Computed values

According to r2SCAN on r2SCAN+rVV10 geometries, an isolated slab with 8 metal-atom layers built from bulk P21/c Hf0.5Zr0.5O2 in the (011) orientation (Hf and Zr ordered on alternate planes, each surface having 1 × (2 N in place of 3 O) per 38 Å²) (remark: not checked against measurements) has a surface energy (mean of both faces, relative to the crystal and free NH3 and H2O at 0 K) of 3.7 J/m2, an energy relative to the bulk monoclinic (P21/c) phase and free NH3 and H2O at 0 K of 1093.1 meV per cation, an energy change from the bare film (per 3 O replaced by 2 N, taking up NH3 and giving off H2O, negative if favorable) of 4.835 eV and a magnitude of the difference between its faces' vacuum levels of 0.04 eV. At the r2SCAN on r2SCAN+rVV10 geometries level, an isolated slab with 5 metal-atom layers built from bulk non-polar Pbcn HfO2 in the (100) orientation (indices in the a, b, c = 4.9, 5.7, 5.2 Å setting, adsorbate-free) (remark: not checked against measurements; it may have no barrier to the lower form; only metastable) shows a surface energy (mean of both faces) of 2.1 J/m2, an energy relative to the bulk monoclinic (P21/c) phase of 877.3 meV per cation and a magnitude of the difference between its faces' vacuum levels of 0.00 eV. According to LDA on r2SCAN+rVV10 geometries, a free-standing (110) film of 10 cation layers cut from rock salt (Fm-3m) ZnO (2×2 cell, with 3 HF taken up on each face per 51 Å² cell) (remark: not checked against measurements) has a surface energy (mean of both faces, relative to the crystal and free HF at 0 K) of -0.5 J/m2, an energy relative to the bulk wurtzite (P63mc) phase and free HF at 0 K of 130.6 meV per cation, an energy of the crystal that it was cut from relative to the bulk wurtzite (P63mc) phase of 216.6 meV per cation and an energy change from the bare film (per HF taken up, negative if favorable) of -2.524 eV.